Au$_{3}$Mg$_{2}$ (space group I4/mmm, tetragonal) / DFT (r2SCAN) (remark: metallic, and in good metals electrons carry most of the heat) / ratio of bulk to shear moduli (K/G) 3.40 / v$_{l}$ 3.42 km s⁻¹ / S-wave velocity V$_{S}$ 1.57 km s⁻¹ / average acoustic velocity 1.77 km s⁻¹ / θ$_{Debye}$ 203 K / minimal lattice thermal conductivity (k$_{min}$) 0.54 W/m-K